Within r2SCAN with HSE06 band edges, Mn_{Zr} in Ba2O6TiZr (#225) (remark: further charges may be stable) is found to have an E(-/2-) - E_VBM of 2.34 eV and an E_CBM - E(-/2-) of 1.53 eV.
A (100)-oriented surface of Cl4Cs3NpO2 (#15) (outermost layer half a layer of Cs, subsurface Cl, from the bulk band edges) was studied in HSE, where its ionization potential (IP) equals 5.18 eV.
Within r2SCAN+rVV10, a (111)-oriented surface of CrPSSe3 (#12) (outermost layer Se, subsurface CrS) is found to have a Se surface-atom displacement along the outward normal, referenced to the slab center of -0.08 Å.
Within HSE, a (001)-oriented surface of AsBe2P3Sn2 (#5) (outermost layer half a layer of As, subsurface Sn, from the bulk band edges) is found to have an ionization potential (IP) of 5.02 eV.
Within r²SCAN, a (010)-oriented surface of gadolinium disilicate (#62) (outermost layer Gd, subsurface 2 O) is found to have a local moment on the gadolinium atoms nearest the surface of 6.73 Bohr magnetons.
Within r²SCAN, the (010) surface of Ti4ZnN2 (Cmcm) (ending in half a plane of Ti over Ti) is found to have a work function Φ of 3.04 eV.
Er_{Cd} in Cd2GeP4Sn (#82) (site 2c at 0 0.5 0.25, in the growth that favours it most) was studied in r2SCAN with HSE06 band edges, where its formation energy (EF = Eg/2) equals 1.44 eV.
Within HSE, F on O's site in cubic Y2O3 (Ia-3) (remark: further charges may be stable) is found to have a zero-phonon line (ZPL) for hole capture at q = 0 of 5.06 eV, a relaxation energy for hole capture in charge state 0 of 1.25 eV, a mean phonon energy ħω for hole capture at q = 0 of 50 meV, a Huang–Rhys factor S (lower bound, hole capture, q = 0) of 24.8, a crossing-point barrier for nonradiative multiphonon hole capture by the center in charge state 0 of 2.91 eV and a photoluminescence peak energy for radiative recombination of a valence-band hole with the defect in charge state 0 of 3.81 eV.
Within r²SCAN, neutral V_{Ti} in Pt8Ti (#139) (Ti-rich) is found to have a ΔEf without atomic relaxation of 4.97 eV and a change in net magnetisation of 0.0 Bohr magnetons.
Ca_{La} in lanthanum(III) selenite (#62) was studied in r2SCAN with HSE06 band edges, where its unpaired-spin count for q = +1 equals 0.00, its unpaired-spin count for q = 0 equals 1 and its unpaired-spin count for q = -1 equals 0.00.
Within r²SCAN, the (001) surface of YTa2N4 (Cmcm) (ending in N over Ta) is found to have a work function Φ of 3.75 eV.
Within r²SCAN, a (010)-oriented surface of marcasite-type iron diphosphide (#58) (outermost layer P, subsurface Fe) is found to have a P surface-atom displacement along the outward normal, referenced to the slab center of 0.06 Å.
The (10-11) surface of Ca9Bi3N2 (P-3m1) (ending in Ca6N2 over Ca) was studied in r2SCAN+rVV10, where its work function Φ equals 3.28 eV.
Within r²SCAN, the (100) surface of Sr2WO5 (Pnma) (ending in half a plane of O over Sr, from the bulk band edges) is found to have an electron affinity of 2.09 eV.
Within r²SCAN, a (0001)-oriented surface of AgCr8Mn3S16 (#160) (outermost layer half a layer of Cr, subsurface Mn, 3 S, S, 3 Cr and S) is found to have a surface energy averaged over both terminations of 0.95 J m-2 and a tensile surface stress averaged over both faces and all in-plane directions of 0.5 N/m.
Within HSE, the S_{N}–O_{N} complex in boron nitride (#216) (remark: shallow levels aren't counted) is found to have a highest stable charge state q_max of 2 e and a min. stable charge state of 0 e.
S4ScU (#12) was studied in r2SCAN+rVV10, where its ΔEf equals -1.77 eV atom⁻¹.
A (010)-oriented surface of Al2InSb3 (#9) (outermost layer InAlSb2, subsurface Al2Sb2, from the bulk band edges) was studied in r2SCAN+rVV10, where its electron affinity equals 3.62 eV.
F_{O} in Ag2BaMgO8V2 (#147) (site 2d at 1/3 2/3 0.98) was studied in r2SCAN with HSE06 band edges (remark: further charges may be stable), where its unpaired-spin count for q = +1 equals 0.00 and its unpaired-spin count for q = 0 equals 1.
The (001) surface of Ti3As (P42/n) (ending in Ti (out of TiAs) over As (out of TiAs) and Ti) was studied in r²SCAN, where its Ti surface-atom displacement along the outward normal, referenced to the slab center equals -0.31 Å.
Within r2SCAN with HSE06 band edges, H_{i} in potassium hydride (#225) (in equilibrium with the phases into which the crystal would decompose) (remark: further charges may be stable) is found to have a formation energy (EF = Eg/2) of 1.15 eV.
The (11-20) surface of Ca3IrO6 (R-3) (ending in half a plane of O over Ca, 2 O, Ca, 2 O, 2 Ir, 2 O, Ca, 2 O, Ca, 2 O and 2 Ca and, on the other side, ending in half a plane of O over 2 Ca, 2 O and Ca) was studied in r²SCAN, where its surface energy averaged over both terminations equals 1.08 J m-2, its height of occupied surface states above the valence-band maximum (VBM) equals 0.49 eV and its tensile surface stress averaged over both faces and all in-plane directions equals 0.3 N/m.
Mg_{Y} in yttrium vanadate (#141) was studied in r2SCAN with HSE06 band edges, where its E(+/0) - E_VBM equals 1.01 eV, its E_CBM - E(+/0) equals 3.48 eV, its E(0/-) - E_VBM equals 1.03 eV and its E_CBM - E(0/-) equals 3.46 eV.
The (001) surface of SrYAgTe3 (Cmcm) (ending in half a plane of SrAgTe over Te, from the bulk band edges) was studied in HSE, where its electron affinity equals 3.63 eV.